formula & symmetry & system & theory & result \\
\hline
GeO$_2$ & - & thin (0001)-oriented layer, film thickness ~10 Å & HSE06 & ionization energy 9.60 eV \\
Si$_2$CGe (11-20) surface & P3m1 & thickness t = 5.1 Å & PBEsol & mean distance to the nearest neighbour 1.996 Å; distance between the film's outermost nuclei 4.590 Å; shortest distance between two atoms 1.797 Å \\
MoPt2-type Ni$_2$V (001) surface & - & thickness t = 15.0 Å & WC & work function 4.46 eV \\
Nb$_2$Zr$_2$SrBa$_2$O$_{12}$ & R-3m & - & PBEsol & density 5.671 g/cm³; mean distance to the nearest neighbour 2.145 Å; lattice constant a 5.788 Å; lattice constant c 27.93 Å; mean distance from Sr to its 12 nearest neighbours 2.842 Å; mean distance from Ba to its 12 nearest neighbours 2.881 Å \\